First-principles data

PBEsol on HSE06 geometries gives Sn incorporated on the Si sublattice (SnSi) in α-quartz SiO2 (#154) (charge -1, spin 1/2, about C1 symmetry, nucleus: O with 1 Si at 1.58 Å and 1 Sn at 1.98 Å, 1.98 Å from the atom with the most spin) (remark: a lower, rearranged state exists) an isotropic hyperfine parameter a for ¹⁷O of -49.3 MHz, an anisotropic ¹⁷O hyperfine coupling constant b (A∥ = a + 2b) of -6.57 MHz, a ¹⁷O quadrupolar coupling constant CQ of -4.47 MHz and a net unpaired spin inside the atomic Voronoi polyhedron of 0.045 electrons.